Q: What does PBEsol give for tetragonal ordered Fe2Ga0.5Al2.5 [P4/mmm, tetragonal]?
A: The elastic constant C13 is 118.2 GPa, the elastic constant C33 is 169.4 GPa, the elastic constant C44 is 119.2 GPa, the largest spin moment on one atom is 0.677 μB, the Poisson's ratio (Hill average) is 0.260 and the longitudinal speed of sound in a polycrystal is 6.768 km/s.

Task: estimate the PBEsol result for rhombohedral As2 B4 P1 Sb1 [R3m, rhombohedral].
Answer: elastic constant C13 41.70 GPa, elastic constant C33 330.8 GPa, elastic constant C44 107.3 GPa, Poisson's ratio (Hill average) 0.159, Vickers hardness (empirical estimate) 17.90 GPa and longitudinal speed of sound in a polycrystal 7.574 km/s

Task: estimate the PBEsol result for tetragonal ordered CdS0.2Se0.8 [I-4m2, tetragonal].
Answer: elastic constant C13 47.76 GPa, elastic constant C33 65.25 GPa, elastic constant C44 22.92 GPa, Poisson's ratio (Hill average) 0.366, longitudinal speed of sound in a polycrystal 3.685 km/s and transverse speed of sound in a polycrystal 1.693 km/s

Task: estimate the PBEsol result for tetragonal C2 Si1 Ti1 [P-4m2, tetragonal].
Answer: elastic constant C13 138.7 GPa, elastic constant C33 301.3 GPa, elastic constant C44 47.24 GPa and Poisson's ratio (Hill average) 0.363